Within rev-vdW-DF2, a neutral Se-site vacancy (site 3 of 4) in HfZrSn$_{2}$S$_{4}$Se$_{4}$ (space group P3m1) (36-atom simulation cell, with respect to the elemental phases) is found to have a defect formation energy of 1.06 eV.
Within SevenNet-0 (machine-learned potential), a neutral F vacancy (site 2 of 3) in MgZn3F8 (space group Immm) (36-atom cell, from the pure elements) is found to have a defect formation energy of 4.20 eV.
Within LDA, a neutral As-site vacancy (site 4 of 4) in In$_{5}$NAs$_{4}$ (space group Cm) (30-atom simulation cell, with respect to the elemental phases) (remark: doubtful: it includes the strain energy of another functional's geometry) is found to have a defect formation energy of 2.21 eV.
Within LDA, a neutral S vacancy (site 4 of 6) in Cd5ZnS6 (space group P3m1) (48-atom cell, from the pure elements) (remark: doubtful: it includes the strain energy of another functional's geometry) is found to have a defect formation energy of 3.91 eV.